Simulation summary

Crystal; Space group; System; Functional; Result
V2CaO5; Pmmn, No. 59; double counting: following, kelvin: 600; r2SCAN+DMFT at 600 K, paramagnetic; "theoretical paramagnetic-phase band gap from dynamical mean-field theory 1.2 eV; largest long-time local moment (z component, paramagnetic DMFT) 0.99 Bohr magnetons; largest DMFT instantaneous on-site magnetic moment (z component) 1.56 Bohr magnetons"
Ruddlesden–Popper V2Sr3O7; I4/mmm, No. 139; double counting: following, kelvin: 600; r2SCAN+DMFT at 600 K, paramagnetic; theoretical paramagnetic-phase band gap from dynamical mean-field theory 0.0 eV
Nb4KO5F; P4/mmm, No. 123; double counting: following, kelvin: 600; r2SCAN+DMFT at 600 K, paramagnetic; "theoretical paramagnetic-phase band gap from dynamical mean-field theory 0.0 eV; DMFT mass enhancement 1/Z 1.10"
Al3Fe4Si; P4/mmm, No. 123; double counting: fixed, kelvin: 600; r2SCAN+DMFT at 600 K with a fixed double counting, paramagnetic; "theoretical paramagnetic-phase band gap from dynamical mean-field theory 0.0 eV; largest DMFT instantaneous on-site magnetic moment (z component) 1.96 Bohr magnetons"